Computed values

Crystal	Space group	Functional	Result
monoclinic K2Na2GeO4	C2/m	DFT-r2SCAN	atomic volume 14.5 Å³/atom
Sc2As	P4/nmm	optB86b-vdW	N(E) within ~0.2 eV of EF 0.794 states/eV per atom